DFT results

## rutile (TiO2), gallium replacing titanium paired with gallium replacing titanium (GaTi–GaTi), charge -1, spin 1/2, about C2 symmetry, nucleus: Ti with 6 O at 1.92 to 2.01 Å, 4.53 Å from the atom with the most spin, mean of 2 alike
DD-PBE0 on HSE06 geometries results
remark: this charge is never the stable one
isotropic HFCC of titanium-47: -0.31 MHz
⁴⁷Ti anisotropic hyperfine coupling b (A∥ = a + 2b): -0.12 MHz
⁴⁷Ti quadrupolar coupling constant: -19.9 MHz
spin-up minus spin-down electron count in the atom's Voronoi cell: 0.000 electrons